Computed values

GaN (gallium nitride), S–vacancy defect pair (S_{N}–V_{Ga}), total magnetic moment 2 μB for q = 0 and 1 μB for q = -1
functional: DFT (r2SCAN)
remark: such energies were too low in their lab check
vertical luminescence energy for conduction-band electron capture, initial defect charge 0: 0.92 eV
optical ionization energy (vertical) for electron detrapping from charge -1: 1.74 eV
E_em for hole capture at q = -1 (vertical, if radiative): 0.62 eV
vertical absorption energy for exciting a valence band electron to the defect at charge 0: 1.44 eV

monoclinic gallium oxide, C–vacancy defect pair (C_{O}–V_{O}), O sites with 3 Ga ligands, mean bond length 1.91 Å, and 4 Ga ligands, mean bond length 2.01 Å, net spin moment 1 μB when the charge is -1 and 0 μB when it is -2, metastable geometry at charge -2
functional: DFT (r2SCAN)
remark: one charge is never the lowest (negative U); the host also self-traps holes; such energies were too low in their lab check
E_em for hole capture at q = -2 (vertical, if radiative): 2.03 eV

monoclinic zirconia, interstitial Zr, μ_tot(q = 0) = 0 μB, μ_tot(q = -1) = 1 μB, q = 0 in a metastable atomic configuration
functional: DD-r2SCAN
remark: a lower electronic state was found; the host also self-traps holes; such values missed their lab check
E_em for hole capture at q = -1 (vertical, if radiative): 4.54 eV

zinc-blende GaP (F-43m), Rh on Ga's site, net spin 3 μB at charge -1 and 2 μB at charge -2
functional: HISS
remark: such values missed their lab check
vertical luminescence energy for conduction-band electron capture, initial defect charge -1: 0.29 eV
optical ionization energy (vertical) for electron detrapping from charge -2: 0.68 eV
E_em for hole capture at q = -2 (vertical, if radiative): 1.86 eV
vertical absorption energy for exciting a valence band electron to the defect at charge -1: 2.25 eV

monoclinic hafnium oxide, W interstitial, total magnetic moment 1 μB for q = -1 and 0 μB for q = -2
functional: DD-r2SCAN
remark: the host also self-traps holes; such values missed their lab check
E_em for hole capture at q = -2 (vertical, if radiative): 4.87 eV

MgO (magnesium oxide), Ni at the Mg position, total magnetic moment 0 μB for q = +2 and 1 μB for q = +1
functional: DD-r2SCAN
remark: a lower electronic state was found; such values missed their lab check
vertical luminescence energy for conduction-band electron capture, initial defect charge +2: 5.99 eV
vertical absorption energy for exciting a valence band electron to the defect at charge +2: 2.63 eV

3C-silicon carbide, Co at the Si position, total magnetic moment 0 μB for q = +1 and 1 μB for q = 0
functional: DD-r2SCAN
remark: a lower electronic state was found; such values missed their lab check
vertical luminescence energy for conduction-band electron capture, initial defect charge +1: 1.10 eV
optical ionization energy (vertical) for electron detrapping from charge 0: 1.93 eV
E_em for hole capture at q = 0 (vertical, if radiative): 0.67 eV
vertical absorption energy for exciting a valence band electron to the defect at charge +1: 1.51 eV

Si (silicon), Al–C defect pair (Al_{Si}–Cᵢ), μ_tot(q = +1) = 0 μB, μ_tot(q = 0) = 1 μB, q = 0 in a metastable atomic configuration
functional: DD-r2SCAN
remark: it has rearranged away from the named sites; the same atoms are lower as another defect; such values missed their lab check
vertical luminescence energy for conduction-band electron capture, initial defect charge +1: 0.61 eV
optical ionization energy (vertical) for electron detrapping from charge 0: 0.70 eV
E_em for hole capture at q = 0 (vertical, if radiative): 0.44 eV
vertical absorption energy for exciting a valence band electron to the defect at charge +1: 0.54 eV

α-alumina (#167), C–vacancy defect pair (C_{Al}–V_{O}), μ_tot(q = +3) = 0 μB, μ_tot(q = +2) = 1 μB, q = +2 in a metastable atomic configuration
functional: hybrid DFT (HSE06)
remark: it has rearranged away from the named sites; one charge is never the lowest (negative U); an unsure charge correction; such energies were too low in their lab check
vertical luminescence energy for conduction-band electron capture, initial defect charge +3: 2.38 eV
optical ionization energy (vertical) for electron detrapping from charge +2: 5.84 eV
E_em for hole capture at q = +2 (vertical, if radiative): 2.28 eV
vertical absorption energy for exciting a valence band electron to the defect at charge +3: 5.74 eV

quartz (silica) (#154), Zr–vacancy defect pair (Zr_{Si}–V_{O}), μ_tot(q = +2) = 0 μB, μ_tot(q = +1) = 1 μB, q = +2 in a metastable atomic configuration
functional: HISS
remark: one charge is never the lowest (negative U); such values missed their lab check
vertical luminescence energy for conduction-band electron capture, initial defect charge +2: 3.50 eV
optical ionization energy (vertical) for electron detrapping from charge +1: 8.91 eV
E_em for hole capture at q = +1 (vertical, if radiative): 0.07 eV
vertical absorption energy for exciting a valence band electron to the defect at charge +2: 5.48 eV

wurtzite AlN (P63mc), Si on Al's site next to a vacancy of Al, net spin 2 μB at charge +2 and 3 μB at charge +1, in a metastable form at charge +2
functional: DD-r2SCAN
remark: may be a broken-symmetry spin state; the spin is unsure; the pair isn't bound at some charges; such values missed their lab check
vertical luminescence energy for conduction-band electron capture, initial defect charge +2: 5.11 eV
vertical absorption energy for exciting a valence band electron to the defect at charge +2: 1.54 eV

zinc-blende InP (F-43m), Rh on In's site, net spin 0 μB at charge +2 and 1 μB at charge +1
functional: hybrid DFT (HSE06)
remark: such energies were too low in their lab check
vertical luminescence energy for conduction-band electron capture, initial defect charge +2: 1.01 eV
vertical absorption energy for exciting a valence band electron to the defect at charge +2: 0.33 eV

C (carbon) (#227), Sc on a lattice site, total magnetic moment 0 μB for q = +1 and 1 μB for q = 0
functional: hybrid DFT (HSE06)
remark: the spin is unsure; may be a broken-symmetry spin state; such energies were too low in their lab check
vertical luminescence energy for conduction-band electron capture, initial defect charge +1: 4.38 eV
optical ionization energy (vertical) for electron detrapping from charge 0: 4.63 eV
E_em for hole capture at q = 0 (vertical, if radiative): 0.66 eV
vertical absorption energy for exciting a valence band electron to the defect at charge +1: 0.91 eV

beta-silicon nitride (#176), Ti–vacancy defect pair (Ti_{Si}–V_{N}), 3-fold Si-coordinated N site, mean distance 1.73 Å, total magnetic moment 0 μB for q = +1 and 1 μB for q = 0
functional: DD-r2SCAN
remark: such values missed their lab check
vertical luminescence energy for conduction-band electron capture, initial defect charge +1: 3.82 eV
optical ionization energy (vertical) for electron detrapping from charge 0: 5.47 eV
E_em for hole capture at q = 0 (vertical, if radiative): 1.48 eV
vertical absorption energy for exciting a valence band electron to the defect at charge +1: 3.13 eV

zinc-blende GaAs (F-43m), S on As's site next to a vacancy of As, net spin 0 μB at charge +2 and 1 μB at charge +1
functional: DFT (r2SCAN)
remark: one charge is never the lowest (negative U); the pair isn't bound at some charges; such energies were too low in their lab check
vertical luminescence energy for conduction-band electron capture, initial defect charge +2: 0.15 eV
vertical absorption energy for exciting a valence band electron to the defect at charge +2: 0.81 eV

ZnO (zinc oxide), Ru at the Zn position, μ_tot(q = +2) = 0 μB, μ_tot(q = +1) = 1 μB, q = +1 in a metastable atomic configuration
functional: HISS
remark: a lower electronic state was found; such values missed their lab check
vertical luminescence energy for conduction-band electron capture, initial defect charge +2: 0.08 eV
optical ionization energy (vertical) for electron detrapping from charge +1: 2.67 eV
E_em for hole capture at q = +1 (vertical, if radiative): 0.79 eV
vertical absorption energy for exciting a valence band electron to the defect at charge +2: 3.38 eV

HfZrO₄ (HZO) (#7), C at the O position, 1Hf+2Zr-coordinated O site (mean 2.11 Å), net spin polarization 1 μB in the +1 charge state and 0 μB in the 0 charge state, +1 state taken in its metastable configuration
functional: DFT (r2SCAN)
remark: one charge is never the lowest (negative U); such energies were too low in their lab check
vertical luminescence energy for conduction-band electron capture, initial defect charge +1: 1.22 eV
optical ionization energy (vertical) for electron detrapping from charge 0: 3.27 eV

rhombohedral lanthanum aluminate, Fe at the Al position, total magnetic moment 4 μB for q = +1 and 5 μB for q = 0
functional: DD-r2SCAN
remark: such values missed their lab check
vertical luminescence energy for conduction-band electron capture, initial defect charge +1: 3.75 eV
optical ionization energy (vertical) for electron detrapping from charge 0: 6.11 eV
E_em for hole capture at q = 0 (vertical, if radiative): 0.14 eV
vertical absorption energy for exciting a valence band electron to the defect at charge +1: 2.50 eV

rutile GeO2 (P42/mnm), N on O's site, net spin 1 μB at charge +2 and 0 μB at charge +1, in a metastable form at charge +2
functional: DD-r2SCAN
remark: one charge is never the lowest (negative U); such values missed their lab check
vertical luminescence energy for conduction-band electron capture, initial defect charge +2: 1.47 eV
vertical absorption energy for exciting a valence band electron to the defect at charge +2: 3.53 eV

bixbyite In2O3 (Ia-3), Co on In's site, on the In site with 6 O neighbours at a mean 2.18 Å, net spin 4 μB at charge 0 and 3 μB at charge -1
functional: DD-r2SCAN
remark: the host also self-traps holes; such values missed their lab check
E_em for hole capture at q = -1 (vertical, if radiative): 1.53 eV
vertical absorption energy for exciting a valence band electron to the defect at charge 0: 3.40 eV